crystal & space group & theory & result \\
\hline
monoclinic Si2O3(SO4) & #5 & HSE & magnetic moment per atom 0.00 μ_B/atom \\
trigonal Tl3V2Br9 & #164 & r²SCAN+U+rVV10 & density ρ 5.86 g cm⁻³; energy above the lowest-energy combination of other phases 34 meV atom⁻¹ \\
tetragonal LiLaTe2 & #141 & r²SCAN+rVV10 & density ρ 5.19 g cm⁻³; energy above the lowest-energy combination of other phases 52 meV atom⁻¹; cohesive energy of the solid 4.28 eV atom⁻¹ \\
hexagonal cesium manganese iodide & #194 & HSE & calculated minimum direct energy gap 3.88 eV \\